DFT results

We ran DFT (PBEsol) on the (110) facet of CaZnIn$_{4}$ intermetallic [Cmcm] (8.6 Å slab) and found that its workfunction is 3.69 eV.